Calculations on 6H-ZnS [P63mc] (+0.8% biaxial strain in the (0001) plane) with GGA-PBEsol yield a strain energy of 1.042 meV per atom and an average in-plane stress (tensile positive) of 1.222 GPa. Calculations on Mg7SSe6 [Imm2] with GGA-PBEsol yield a V/N of 25.6 Å^3/atom. Calculations on Fe3Mo3Sn2 [Amm2] with AM05 (remark: doubtful: it includes the strain energy of another functional's geometry) yield a formation enthalpy of 0.16 eV per atom. Calculations on Cu [Fm-3m] with DFT-LDA yield a bulk modulus K of 189 GPa. When it is measured, the bulk modulus is 137 GPa (fcc).